{"compound": "CdPbSSe", "space_group": "P3m1, no. 156", "method": "PBEsol", "calculated band gap [eV]": 0.9}